First-principles data

[HSE06 hybrid DFT] quartz (silicon(IV) oxide) [P3_221], carbon atom occupying an oxygen lattice site paired with a vacancy on the oxygen sublattice, M_tot = 1 μ_B at q = -1, M_tot = 0 μ_B at q = -2: generalized coordinate change ΔQ, charge states -1/-2 = 2.18 amu^½ Å, largest atom displacement on changing charge state, -1/-2 = 0.30 Å